When Sc5Ni2Cu (#140) is calculated with r²SCAN, the electron count per formula unit in the interstitial region is 0.10. We ran r²SCAN on ScFe4Si2 (#58) and found that its density of states at the Fermi energy is 0.49 per eV per atom. When La2Rh5Zn2In (P4/mbm) is calculated with r²SCAN, the formation energy per atom is -0.6 eV atom⁻¹. When LiPb2NiO6 (#1) is calculated with r2SCAN+U, the magnetization M is 0.1 μB/atom.